1. rhombohedral Ru5Ti2 in R-3m: r²SCAN+SOC theoretical band gap 0.00 eV
2. Cs3TaSe4 in I-42m: optB88-vdW theoretical band gap 2.25 eV
3. monoclinic Mo2W2Se3Te5 in Cm, under 2 GPa: evGW0@r²SCAN theoretical band gap 1.06 eV
4. C22H14N2 in P21/c, at 1 GPa: HSE06+D3(BJ) theoretical band gap 2.78 eV
5. tetragonal Ge3C2 in I-4m2, under 4 GPa: rev-vdW-DF2 theoretical band gap 0.00 eV
6. triclinic C20H20F6O4PS12 in P-1, under 0.5 GPa: OFR2 theoretical band gap 0.00 eV
7. monoclinic C4H7BrINTe2 in Cc: DD-r²SCANH theoretical band gap 3.70 eV
8. rhombohedral AlMnO3 in R-3: r²SCAN (remark: not the ground state) theoretical band gap 0.00 eV
9. tetragonal Sn2ZnSe3 in I4/mmm: GGA-PBEsol theoretical band gap 0.00 eV
10. tetragonal Y2O2Te in I4/mmm, +2% equibiaxial strain in (110): vdW-DF-cx theoretical band gap 1.04 eV
11. Ti3PtS8 in R-3m, +1.5% biaxial strain in the (0001) plane: rev-vdW-DF2 (remark: doubtful: the gap is so narrow that the bands may be crossed or inverted) theoretical band gap 0.10 eV
12. trigonal ThNa2Sb2 in P-3m1: HISS theoretical band gap 1.31 eV
13. In2SnGeGa2Se6 in Amm2: r²SCAN+SOC theoretical band gap 0.00 eV
14. Pb3Si3N8 in P-6, +0.8% biaxial strain in the (0001) plane: HSE theoretical band gap 1.22 eV
15. tetragonal Sn4SSe2Te in P4mm: mTASK theoretical band gap 0.00 eV
16. Rb3ReO4 in Imm2, on the lattice of Cs3ReO4: r²SCAN theoretical band gap 2.10 eV
17. Ti4HfSiN2 in P-6m2: HSE theoretical band gap 0.00 eV
18. tetragonal TiErSi in P4/nmm: PBEsol+DMFT (remark: 4f levels left out) theoretical band gap 0.00 eV
19. triclinic C7H9NO2Se in P1: HSE06+D3 theoretical band gap 5.22 eV
20. monoclinic C12F8N4O2 in C2/m: HSE06+D3(BJ) theoretical band gap 2.30 eV
21. hexagonal BiCu3 in P63/mmc: SG4 theoretical band gap 0.00 eV
22. monoclinic ReTi2S3Se3 in Cm, at the lattice parameters of Hf2ReS3Se3: HSEsol theoretical band gap 0.00 eV
23. Cs2AlGaC4O12 in P-1, +2% uniaxial strain along [100], other dimensions held: RS-DDH theoretical band gap 7.92 eV
24. rhombohedral MgSe in R-3m: B3LYP theoretical band gap 3.77 eV; vs observed: MgSe (zinc blende, F-43m): band gap = 4.05 eV (300 K)
25. orthorhombic Sc2CaO4 in Pnma, shear strain of +1.8% between the [100] and [010] directions: HSE theoretical band gap 5.22 eV
26. rhombohedral B7N3As2Sb2 in R3m: GGA-PBEsol theoretical band gap 0.00 eV
27. trigonal Cd2Cu2Mg3P4 in P-3m1, at the lattice parameters of Mg3Cu2Zn2P4: GGA-PBEsol theoretical band gap 0.00 eV
28. Hf2Co3Ge in P63/mmc: AM05 theoretical band gap 0.00 eV
29. hexagonal Ni7Pt in P-6m2, uniaxially strained by +1.5% along [11-20], zero transverse strain: r²SCAN theoretical band gap 0.00 eV
30. BaCdBiBr in P4/nmm: r²SCAN theoretical band gap 0.00 eV
31. monoclinic AgGe2As3 in Cc: WC theoretical band gap 0.00 eV
32. scheelite-type VYO4, under 1.5 GPa: TPSS theoretical band gap 3.00 eV; vs observed: VYO4 (I41/amd) at ambient pressure: band gap = 3.8 eV